Computed values

crystal; symmetry; theory; remark; hole effective mass m_h* harmonically averaged over directions [m₀]
Ga2CaAs2O7; R32; r²SCAN+rVV10; doubtful; 2.977